The recoil ejection of Br from the surface of initially bare monoclinic HfO2(-111), then modified (O replaced by 2 Br: 0.8 per nm²) (kick along the outward normal to the Br atom, which has 2 Br-Hf bonds to the surface and lies 0.20 Å below the highest atom, 1.31 nm² cell at 0 K, one trajectory after a recoil of 5.881 eV) was studied in r2SCAN molecular dynamics (remark: the fragment may still share charge with the slab where its flight was stopped), where its outward normal displacement of Br at t = 14.98 fs equals 0.55 Å, its outward normal displacement of Br at t = 30.81 fs equals 1.09 Å, its outward normal displacement of Br at t = 45.37 fs equals 1.53 Å, its outward normal displacement of Br at t = 63.37 fs equals 2.03 Å, its outward normal displacement of Br at t = 84.37 fs equals 2.54 Å and its outward normal displacement of Br at t = 105.37 fs equals 3.01 Å.